Computed values

crystal, symmetry, system, method, result
tetragonal Mg5CuNi2O8, P4/mmm, "neutral V_O (next to 2 Cu and 4 Mg), 32-atom host supercell", r2SCAN meta-GGA, density of states within about 0.4 eV of the Fermi level 0.098 states/eV per atom; spin polarisation near the Fermi level -10.79 %; net spin moment of the cell 7.565 μB; largest spin moment on one atom 1.662 μB
GeSbTe3, -, "As_Ge in a sheet, 14.3% As doping", AM05, work function 4.84 eV